- BaNb₂V₂O₁₁ (R-3m, rhombohedral): PBE+U unit cell dimension a 5.650 Å, c lattice constant 28.54 Å
- YScN₂ (P4/mmm, tetragonal), uniaxial ε_[110] = +2%, ε⊥ = 0: PBE calculated E_gap 0.00 eV
- ZrTaSiPt (Pmmm, orthorhombic), under 12 GPa: PET-OMAD-S (machine-learned potential) volume per atom 15.4 A^3/atom
- RbKNiF₄ (P4/mmm, tetragonal): PBE+U unit cell dimension a 4.106 Å, c lattice constant 13.60 Å